Calculated properties

| Crystal | Symmetry | System | Method | Remark | Result | experiment |
|---|---|---|---|---|---|---|
| LaCoPoO6 | P312, No. 149 | - | PBEsol | - | cell parameter a 5.209 Å; c lattice constant 5.171 Å; D_calc 6.871 g/cc; average nearest-neighbor distance ⟨d_NN⟩ 1.964 Å; minimum nearest-neighbour distance 1.879 Å | - |
| CoPt9Sn2 | P4/mmm | neutral Co-on-Sn antisite, 24-atom cell | PBEsol | not the ground state | DOS within ~0.4 eV of E_F 1.030 states/eV per atom; spin polarization P close to the Fermi level -33.68 %; largest local spin magnetic moment μ_spin 2.212 Bohr magnetons | - |
| Ga3NAsSb(010) | Cm, No. 8 | 5.7 Å film | r2SCAN | - | CBM depth below vacuum 4.37 eV | - |
| Ca2Cu2CoO2S2 | I4/mmm, No. 139 | - | PBEsol | doubtful | total magnetic moment per atom 0.19 Bohr magnetons per atom | - |
| LaY5As6(010) | C2/m, No. 12 | 18.5 Å film | r2SCAN+SOC | doubtful: it includes the strain energy of another functional's geometry | E_surf 1.48 J/m2 | - |
| CdGeN2 | - | (010) film, about 14 Å thick (on the ordered crystal's own axes), with Mg for the outermost Cd | HISS | - | CBM depth below vacuum 3.69 eV | - |
| HfPdZn4 | P4/mmm, No. 123 | - | r2SCAN | - | average volume per atom 15.2 Å³/atom | - |
| Y2SSe2(010) | Immm, No. 71 | 5.6 Å film | LDA | - | theoretical band-gap energy 1.60 eV | - |
| Sc6Zn5Sn | - | slab cut parallel to the (010) plane, about 7 Å thick ({110} on the underlying cubic axes), with Mg for the outermost Sc | HSE06 | - | work function Φ 3.99 eV | - |
| Co3Ni2ZnSi9 | C2/m, No. 12 | close pair | GFN1-xTB (tight binding) | doubtful: it includes the strain energy of another functional's geometry | pair binding energy (negative = bound) -0.051 eV | - |
| Zr4GaGeC2 | P-6m2 | neutral Zr interstitial, 32-atom cell, from the pure elements | MACE-MPA-0 (machine-learned potential) | - | formation energy 0.64 eV | - |
| Rb2RuI6(111) | Fm-3m, No. 225 | 12.7 Å film | HISS | - | CBM depth below vacuum 4.71 eV | - |
| L12 PdCu3 | - | Ir-for-Pd substitution (Ir(Pd)), 1 in 8 | HSE06 | - | DOS within ~0.4 eV of E_F 0.283 states/eV per atom | - |
| CdCl2 | R-3m, No. 166 | two-dimensional (2D) nanosheet, 2 layers | LDA | - | CBM depth below vacuum 4.03 eV | - |
| La4GeP2Se | P2/m | - | r2SCAN | - | DOS within ~0.4 eV of E_F 0.272 states/eV per atom | - |
| VNi2Ga | I4/mmm | (100) surface, 5.9 Å film | PBEsol | - | average nearest-neighbor distance ⟨d_NN⟩ 2.414 Å; separation of the film's two opposite outermost atomic planes 4.038 Å; minimum nearest-neighbour distance 2.370 Å | - |
| SrFeRhAs2 | I-4m2, No. 119 | neutral As-on-Fe antisite (As(Fe)), 25-atom cell, from the pure elements | MS-B86bl | doubtful: it includes the strain energy of another functional's geometry | formation energy 1.24 eV | - |
| Ge2Si | P2_1, No. 4 | neutral interstitial Li (Li(i)), 24-atom cell | HSE06 | - | theoretical largest energy gap near the Fermi level 0.258 eV; theoretical energy gap between occupied and unoccupied states 0.000 eV | - |
| Zr3RuRh2 | P4/mmm, No. 123 | Pd-for-Ru substitution (Pd(Ru)), 1 in 4 | PET-OMat-S (machine-learned potential) | - | energy of substitution 0.16 eV | - |
| RbKAg2Te2 | P-3m1 | (11-20) surface, 7.1 Å film | r2SCAN | - | valence band maximum below the vacuum level 4.59 eV | - |
| H2CdO2 | Cm | Ag substituting for Cd, 1 in 6 | r2SCAN | - | energy of substitution 2.95 eV | - |
| HfTiNi | Pnma | - | r2SCAN | - | enthalpy of formation -0.34 eV/atom | - |
| Cu2ZnGeTe4 | I-4 | Cd substituting for Zn, 1 in 4 | PET-OMAD-S (machine-learned potential) | - | energy of substitution 0.20 eV | - |
| Ta2RuNiSn2 | I-42d, No. 122 | Co-for-Ru substitution (Co(Ru)), 1 in 4 | WC | - | theoretical largest energy gap near the Fermi level 0.412 eV; theoretical energy gap between occupied and unoccupied states 0.000 eV | - |
| Zr2Rh2Ag(100) | P4/mbm, No. 127 | 3.7 Å film | PBEsol | doubtful | DOS within ~0.2 eV of E_F 0.801 states/eV per atom | - |
| Ni8Sb | I4/mmm | (100) surface, 11.3 Å film | PBEsol+DMFT | - | theoretical band-gap energy 0.00 eV | - |
| Nb5Ga3 | I4/mcm, No. 140 | - | BEEF-vdW | - | theoretical band-gap energy 0.00 eV | band gap 0 eV (tetragonal, a metal, no gap) |
| Y2Pd6Sb3(10-10) | P-62m, No. 189 | 13.1 Å film | TM | doubtful: the cells may differ in a second way, such as a distortion that only some of them made, so their differences needn't come from the stated change | work function Φ 3.95 eV | - |
| Ba3Rh2BiO9 | P-3m1 | neutral Rh vacancy, 30-atom cell | r2SCAN | - | average outward displacement of the defect's nearest neighbors 0.224 Å; largest displacement of a host atom 0.303 Å | - |
| YNi4Sb2 | P4_2/mnm, No. 136 | - | PET-OMat-S (machine-learned potential) | - | c44 50.55 GPa; Poisson's ratio from the Hill-averaged bulk and shear moduli 0.347; polycrystalline longitudinal elastic wave velocity v_l 4.646 km s⁻¹; v_t (polycrystal) 2.250 km s⁻¹; Θ_D (elastic) 296.6 K | - |
| Ca2MgO3 | Immm, No. 71 | - | HSE06 | - | theoretical direct band gap 5.853 eV | - |
| Y2C3N6 | C2/m | - | r2SCAN | - | ε(0) 10.7 | - |